First-principles data

* (2×2)-O_hcp/Ru(0001) at θ_O = 0.25, C atom (in C4H10Ga; bonded to 2 H, C and Ga; one of 2 alike) of reacted GaEt3 (split into C4H10Ga (on Ru) and C2H5 (on Ru)), coverage 0.99 per nm²: r2SCAN on r2SCAN+rVV10 geometries (remark: other products may be lower) ground-state partial charge on C from Bader analysis -0.31 e, Bader charge of C with the core hole (hole charge included) -1.16 e, change in adsorbate Bader electron population from the ground state to the core-hole state (overestimates electron transfer) 0.63
* amorphous SiO2 with 4.1 Si-CH3 per nm², surface C atom (bonded to 3 H, and to C of the adsorbate; 0.7 Å above the adsorbate-free surface's top heavy atom) beside reacted acetylacetone (enol) (turned into C6H11O2 (with CH3 from the slab, on Si)), coverage 0.69 per nm²: r2SCAN on r2SCAN+rVV10 geometries (remark: one small patch, and a learned potential made the glass; other products may be lower) ground-state partial charge on C from Bader analysis 0.00 e, Bader charge of C with the core hole (hole charge included) -1.10 e
* clean Ir(111), C atom (bonded to 3 H and O) of intact adsorbed MeOH, coverage 0.98 per nm²: r2SCAN on r2SCAN+rVV10 geometries ground-state partial charge on C from Bader analysis 0.41 e, Bader charge of C with the core hole (hole charge included) -0.65 e, change in adsorbate Bader electron population from the ground state to the core-hole state (overestimates electron transfer) 0.38
* clean α-Al₂O₃(0001), C atom (bonded to H, 2 C and Mg; C-C 1.40 to 1.45 Å, C-Mg 2.50 Å) of intact adsorbed MgCp2, coverage 0.73 per nm²: r2SCAN on r2SCAN+rVV10 geometries (remark: partly dissociated, with a bond stretched by over 18%) ground-state partial charge on C from Bader analysis -0.25 e, Bader charge of C with the core hole (hole charge included) -1.31 e, change in adsorbate Bader electron population from the ground state to the core-hole state (overestimates electron transfer) 0.12
* β-Si3N4(0001) with 6.0 NH2 and 6.0 NH per nm², C atom (in CH3AlCl; bonded to 3 H and Al) of the adsorbed product of the step N-H* + AlMe2Cl → N-AlMeCl* + CH4, coverage 0.67 per nm²: r2SCAN on r2SCAN+rVV10 geometries (remark: the product may have lower forms) ground-state partial charge on C from Bader analysis -0.65 e, Bader charge of C with the core hole (hole charge included) -1.32 e, change in adsorbate Bader electron population from the ground state to the core-hole state (overestimates electron transfer) 0.14
* H/Si(100)-(2×1) (1 ML, one H per dimer atom), C atom (in C5H6F3O2; bonded to H, O and 2 C) of reacted trifluoroacetylacetone (enol) (turned into C5H6F3O2 (with H from the slab, on Si)), coverage 0.85 per nm²: r2SCAN on r2SCAN+rVV10 geometries (remark: other products may be lower) ground-state partial charge on C from Bader analysis 0.56 e, Bader charge of C with the core hole (hole charge included) -0.55 e, change in adsorbate Bader electron population from the ground state to the core-hole state (overestimates electron transfer) 0.16
* hydroxylated (1̄11) surface of monoclinic HfO₂ with 2.3 terminal and 2.3 bridging OH groups per nm², C atom (in C8H13HfO; bonded to H, 2 C and Hf; one of 4 alike) of the adsorbed product of the step O-H* + Hf(MeCp)2Me(OMe) → O-Hf(MeCp)Me(OMe)* + MeCpH, coverage 0.76 per nm²: r2SCAN on r2SCAN+rVV10 geometries (remark: the product may have lower forms) ground-state partial charge on C from Bader analysis -0.18 e, Bader charge of C with the core hole (hole charge included) -1.28 e, change in adsorbate Bader electron population from the ground state to the core-hole state (overestimates electron transfer) 0.18, highest minus lowest initial-state C 1s core-level shift (CLS) among like atoms 0.16 eV
* TiN(111), with a full layer of O in the places of the next N, and H on one O in three, C atom (in C5H9N2, which has no bond to the surface; bonded to H, C and N; one of 2 alike) of reacted 1,3-dimethylimidazol-2-ylidene (turned into C5H9N2 (with H from the slab, with no bond to the surface)), coverage 1.08 per nm²: r2SCAN on r2SCAN+rVV10 geometries (remark: an idealized termination; other products may be lower) ground-state partial charge on C from Bader analysis 0.37 e
* clean W(110), C atom (in C2H5S; bonded to 3 H and C) of the adsorbed product of the step EtSH → SEt* + H* (EtSH dissociates at a bond to H), coverage 0.88 per nm²: r2SCAN on r2SCAN+rVV10 geometries (remark: the product may have lower forms) ground-state partial charge on C from Bader analysis 0.03 e, Bader charge of C with the core hole (hole charge included) -1.11 e, change in adsorbate Bader electron population from the ground state to the core-hole state (overestimates electron transfer) 0.48
* gaseous tricarbonyl(2,3-dimethylbutadiene)ruthenium (Ru(dmbd)(CO)3), C atom (bonded to O and Ru; one of 3 alike), isolated molecule: r2SCAN on r2SCAN+rVV10 geometries ground-state partial charge on C from Bader analysis 0.98 e, Bader charge of C with the core hole (hole charge included) 0.42 e
* clean RuAl(110), C atom (bonded to 2 H, N and C; C-N 1.46 Å, C-C 1.52 Å) of intact adsorbed SiH3(NEt2), coverage 1.00 per nm²: r2SCAN on r2SCAN+rVV10 geometries (remark: at best metastable, as a reacted form is lower) ground-state partial charge on C from Bader analysis 0.44 e, Bader charge of C with the core hole (hole charge included) -0.72 e, change in adsorbate Bader electron population from the ground state to the core-hole state (overestimates electron transfer) 0.38
* clean Mo(110), C atom (in C6H18HfN3; bonded to 3 H and N; C-N 1.47 Å; one of 5 alike) of the adsorbed product of the step Hf(NMe2)4 → Hf(NMe2)3* + NMe2*, coverage 0.89 per nm²: r2SCAN on r2SCAN+rVV10 geometries (remark: the product may have lower forms) ground-state partial charge on C from Bader analysis 0.26 e, Bader charge of C with the core hole (hole charge included) -0.80 e, change in adsorbate Bader electron population from the ground state to the core-hole state (overestimates electron transfer) 0.60, highest minus lowest initial-state C 1s core-level shift (CLS) among like atoms 0.44 eV